Computed values

compound & space group & system & method & remark & result & experiment \\
\hline
Mg2Pd & I4/mcm & (100) surface, 6.3 Å film & r2SCAN & - & average nearest-neighbor distance 2.637 Å; distance between the top and bottom atomic planes of the slab 5.163 Å; minimum nearest-neighbour distance 2.627 Å & - \\
ZnSr$_{2}$O$_{3}$ & Immm, orthorhombic & S replacing O ($\mathrm{S_{O}}$) (next to 1 Zn), 1 in every 15 substituted & MACE-MPA-0 (machine-learned potential) & - & substitutional energy 2.35 eV & - \\
Rh$_{2}$Ta(001) & Cmcm, orthorhombic & 5.8 Å thin film & r2SCAN & - & average nearest-neighbor distance 2.604 Å; distance between the top and bottom atomic planes of the slab 4.012 Å; minimum nearest-neighbour distance 2.576 Å & - \\
Al$_{3}$Co$_{2}$ & R-3m, rhombohedral & - & MACE-MPA-0 (machine-learned potential) & - & ΔE$_{f}$ -0.23 eV per atom & - \\
ZnLi$_{2}$SiS$_{4}$(100) & I-4, tetragonal & 5.5 Å thin film & PBEsol & - & E$_{vac}$ − E$_{VBM}$ 5.83 eV & - \\
Ni$_{4}$WMo$_{3}$V$_{8}$ & I4/mmm, tetragonal & - & PBEsol & - & mean density of states in a window of roughly ±0.4 eV centred on E$_{F}$ 1.201 states/eV per atom; largest normal-mode wavenumber at the simulation cell's Brillouin-zone center 329.9 cm-1 & - \\
GaPdLa$_{2}$(110) & P4/mmm, tetragonal & 5.1 Å thin film & r2SCAN & - & average nearest-neighbor distance 2.887 Å; distance between the top and bottom atomic planes of the slab 2.830 Å; minimum nearest-neighbour distance 2.824 Å & - \\
RuLiF$_{6}$ & P312, trigonal & neutral native F interstitial ($\mathrm{F_{i}}$), supercell of 24 atoms & r2SCAN & - & net spin magnetic moment per cell 8.001 Bohr magnetons; largest local spin magnetic moment μ$_{spin}$ 2.171 Bohr magnetons & - \\
FeKAs & P4/nmm, tetragonal & - & PBEsol & - & lowest zone-center optical phonon frequency (negative if imaginary) 92.19 cm-1 & - \\
SrBaSeTe(11-20) & R3m, rhombohedral & 9.3 Å thin film & PBEsol+D3(BJ) & - & E$_{vac}$ − E$_{VBM}$ 4.13 eV & - \\
Pt$_{3}$Ba$_{2}$(110) & Cmce, orthorhombic & 4.9 Å thin film & HSE06 & - & E$_{vac}$ − E$_{CBM}$ 2.58 eV & - \\
Pd$_{5}$Se(010) & C2/m, monoclinic & 6.5 Å thin film & PBEsol & - & WF 5.12 eV & - \\
Al$_{8}$Ir$_{15}$RuTi$_{8}$ & I-4m2, tetragonal & - & SOGGA & - & mean density of states in a window of roughly ±0.4 eV centred on E$_{F}$ 0.285 states/eV per atom & - \\
La4In2O & I4/mmm & (100) surface, 4.9 Å film & HSE06 & - & mean density of states in a window of roughly ±0.2 eV centred on E$_{F}$ 0.693 states/eV per atom & - \\
Sr$_{5}$N$_{2}$S$_{2}$(010) & C2/m, monoclinic & 9.7 Å thin film & HISS & - & E$_{vac}$ − E$_{VBM}$ 3.64 eV & - \\
β-InSe & P6$_{3}$/mmc, hexagonal & Sc replacing Se ($\mathrm{Sc_{Se}}$), 1 in every 16 substituted & HSE06 & doubtful: the moment doesn't fit the electron count, so bands are partly filled on this k-mesh & theoretical E$_{gap}$ (HOMO-LUMO) 0.000 eV; net spin magnetic moment per cell 1.5 Bohr magnetons; largest local spin magnetic moment μ$_{spin}$ 0.642 Bohr magnetons & - \\
SnCd$_{2}$Cs$_{2}$Te$_{4}$ & C2/m, monoclinic & - & r²SCAN+SOC & - & theoretical VBM–CBM gap 1.08 eV & - \\
CaCo4Sn6 & I-42m & - & mBEEF & doubtful: it includes the strain energy of another functional's geometry & ΔE$_{f}$ -0.23 eV per atom & - \\
VP$_{4}$ & - & (001)-oriented slab, with a thickness of about 8 Å & LDA & - & theoretical VBM–CBM gap 0.00 eV & - \\
Al$_{3}$GaB$_{4}$N$_{8}$ & Cm, monoclinic & - & r2SCAN & - & theoretical largest energy gap near the Fermi level 4.615 eV; theoretical E$_{gap}$ (HOMO-LUMO) 4.615 eV & - \\
Ti4Nb3VN8 & Cm & Mo substituting for Ti (site 3 of 4), 1 in 12 & r2SCAN & - & substitutional energy 3.36 eV & - \\
ScTiIrNi & F-43m & - & rMS-RPBEl & - & mean density of states in a window of roughly ±0.2 eV centred on E$_{F}$ 0.799 states/eV per atom; average v$_{F}$ 3.436 10⁵ m/s & - \\
TiSn4S9Se & P1 & neutral S vacancy (site 6 of 9), 30-atom cell, from the pure elements & optB86b-vdW & doubtful: it includes the strain energy of another functional's geometry & energy of formation 1.77 eV & - \\
InCu$_{2}$Ca$_{5}$ & Fmmm, orthorhombic & neutral In vacancy ($\mathrm{V_{In}}$), pure-element reservoirs, 32-atom supercell & vdW-DF2 & doubtful: it includes the strain energy of another functional's geometry & energy of formation 1.74 eV & - \\
ZnSb2 & P43212 & (001) surface, 10.5 Å film & LDA & - & theoretical lowest direct band-gap energy E$_{dir}$ 1.084 eV & - \\
Li$_{2}$SO$_{4}$ & Cmcm, orthorhombic & neutral O vacancy ($\mathrm{V_{O}}$) (2-fold site), supercell of 42 atoms & r²SCANh & - & theoretical largest energy gap near the Fermi level 7.250 eV; theoretical E$_{gap}$ (HOMO-LUMO) 7.250 eV & - \\
Cs2GeCl4Br2 & I4/mmm & - & SCAN & - & atomic volume 31.6 Å^3/atom & - \\
Nb5Al3 & I4/mcm & - & r2SCAN & - & ΔE$_{f}$ -0.32 eV per atom & - \\
Pd$_{7}$ScGe$_{2}$(100) & I4/mmm, tetragonal & 8.0 Å thin film & r2SCAN & - & surface energy per unit area 1.49 J m⁻² & - \\
ordered MoS$_{1.5}$Se$_{0.5}$ & R3m, rhombohedral & neutral Mo vacancy ($\mathrm{V_{Mo}}$) (site 4 of 4), supercell of 36 atoms & rVV10 & - & theoretical E$_{gap}$ (HOMO-LUMO) 0.000 eV & - \\
Ni & Fm-3m & (311) surface, 11.5 Å film & PBEsol & - & WF 4.81 eV & Ni (Fm-3m): work function = 5 eV (approximate, surface before oxidation) \\
Cs2LiIrBr6 & P-3m1 & Te substituting for Br, 1 in 18 & SCAN+rVV10 & - & net spin magnetic moment per cell 1 Bohr magnetons; largest local spin magnetic moment μ$_{spin}$ 0.372 Bohr magnetons & - \\